According to HSE12s, AsCoS [Pmn2<sub>1</sub>, no. 31] has a calculated direct band gap of 2.046 eV.